compound, symmetry, theory, CIE L*, a* coordinate in CIELAB color space, CIE 1976 b* coordinate, C* (CIELAB color)
Y2MgN, P63/mmc, r2SCAN meta-GGA, 78, 5, 9, 11